DFT results

A Ga atom (bonded to 5 O; to 4 O without the defect; 3.57 Å from the defect) at an O vacancy with two H 3.9 and 4.1 Å away (charge 0; as two H on metals; the missing O was bonded to 3 Ga; the metals nearest to the vacant site are Ga at 2.1 Å, Ga at 2.1 Å, Ga at 2.8 Å, Ga at 2.9 Å and Ga at 2.9 Å) in amorphous In-Ga oxide (In:Ga = 1:5) was studied in r2SCAN (remark: such values missed their lab check; a learned potential made the glass; includes a lasting rearrangement of the glass), where its ⁷¹Ga quadrupole coupling constant (C_Q) equals -21.8 MHz and its electric field gradient asymmetry parameter equals 0.08.